Computed values

tetragonal PbZnTe2 (space group #115) by DFT-PBEsol (remark: without LO-TO splitting) -> maximum zone-center phonon frequency (no LO-TO splitting) 158 cm⁻¹
fluorite-type nickel disilicide, pressure: 12 GPa by GFN1-xTB (tight binding) (remark: without LO-TO splitting) -> maximum zone-center phonon frequency (no LO-TO splitting) 271 cm⁻¹
trigonal InGa5P3As3 (space group #156), pressure: 4.5 GPa by DFT (LDA) -> harmonic average of the effective mass of holes over crystal directions 0.122 m₀
hexagonal KAs4O6I (space group #191) by HSE06@PBE -> computed E_g (direct) 3.876 eV
orthorhombic ordered Hf0.25Ti0.75O2 (space group #65), -1% (001) biaxial strain by GFN1-xTB (tight binding) -> energy relative to the unstrained structure 1.705 meV per atom, mean biaxial stress (tension positive) -2.842 GPa
tetragonal lithium thiophosphate (space group #121), +1% strain applied along the [110] axis by RPBE+D3 -> volume per atom 19.2 Å^3/atom
B2 cobalt aluminide by DFT-r2SCAN (remark: doubtful) -> average electron speed at the Fermi level 3.442 10⁵ m/s
monoclinic CdAlGaS4 (space group #3) by SevenNet-0 (machine-learned potential) -> volume per atom 23.5 Å^3/atom
Ga6AlSb7 (space group R3) by SevenNet-l3i5 (machine-learned potential) (remark: without LO-TO splitting) -> maximum zone-center phonon frequency (no LO-TO splitting) 261 cm⁻¹
trigonal ordered W0.5Mo0.5S0.75Se1.25 (space group #156), -0.8% (0001) biaxial strain by GFN1-xTB (tight binding) -> energy relative to the unstrained structure 1.422 meV per atom, mean biaxial stress (tension positive) -1.562 GPa
trigonal InGa4AlN6 (space group #156) by MACE-MPA-0 (machine-learned potential) -> lowest ω_opt(Γ) (< 0 if imaginary) 63.38 cm⁻¹
rock salt manganese(II) oxide by LDA (VWN) (remark: not the ground state) -> mean density of states in a window of roughly ±0.2 eV centred on E_F 0.540 states/eV per atom, average electron speed at the Fermi level 3.858 10⁵ m/s, spin polarisation near the Fermi level 34.03 %, largest on-site spin moment 4.149 Bohr magnetons; vs experimental value: ordered moment = 4.7 μB (rock-salt, for Mn)